Simulation summary

Formula; Case; Functional; Remark; Core-level Si 2p3/2 binding energy (from the vacuum level of the adsorbate-free surface, calibrated to one measured line) [eV]; Core-level Si 2p3/2 binding-energy shift (relative to the substrate's own line) [eV]; Initial-state part of the Si 2p3/2 shift (relative to the substrate's own line) [eV]; Final-state (screening) part of the Si 2p3/2 shift (relative to the substrate's own line) [eV]
bare (0001) face of beta-Si₃N₄; "surface Si atom (bonded to 3 N, and to O of the adsorbate; 0.2 Å below the adsorbate-free surface's top heavy atom; one of 2 alike) beside reacted hexafluoroacetylacetone (enol) (split into C5HF6O2 (on N and Si) and H (on N)), areal coverage of 0.67 per square nanometer"; r²SCAN ΔSCF on r²SCAN+rVV10 geometries; "its lab check passed, but had no case like this; the surface is metastable, as it has a lower form; other products may be lower"; 107.64; 0.83; 0.58; 0.25